Simulation summary

We ran PBE on Mn2FeCo3Ni6 (Pmm2) (+1.6% biaxial strain in the (001) plane, other dimensions held) and found that its ⟨dNN⟩ is 2.520 Å, its shortest Mn–neighbor distance in the first coordination shell is 2.518 Å and its longest center-to-vertex distance in the Mn coordination polyhedron is 2.566 Å.